Simulation summary

spinel Mg2GeO4, substitutional Cu on the Ge site, with 25% copper by DFT-r2SCAN → net spin magnetisation per cell 3 μB, maximum spin magnetic moment on a single atom 1.102 μB
(110)-oriented YScN2 surface (space group #141), film 6.6 angstroms in thickness by AM05 → EA 1.76 eV
(010)-oriented PdNi2B surface (space group #63), film 8.3 angstroms in thickness by DFT-r2SCAN → near-Fermi-level density of states (DOS, window half-width ≈ 0.2 eV) 0.653 states/eV per atom
Hf6Zr2CN7 (space group #47), neutral Hf-site vacancy (site 1 of 4), 32-atom supercell by DFT-r2SCAN → near-Fermi-level density of states (DOS, window half-width ≈ 0.4 eV) 0.241 states/eV per atom